Computed values

formula; space group; case; method; remark; calculated min. direct gap [eV]; experiment
ordered Sc0.5In0.5N; R-3m; uniaxial strain ∥ [0001]: +3%, transverse dimensions constant; r2SCAN; -; 2.615; -
HfSiO4; Cmmm; +2.4% equibiaxial strain in (001); HSE06; -; 3.290; -
SnSSe; P3m1; -; WC; -; 0.668; -
rock-salt ScN; -; -; PBE0; doubtful: the step to a band edge, which was taken from another method's bands, may not hold here; 2.707; smallest direct gap 2.1 eV (rock-salt)